DFT results

r2SCAN meta-GGA run on Lu5MgSc5SiO18 (Cm), (100) surface finished: γ_surf = 1.13 J/m^2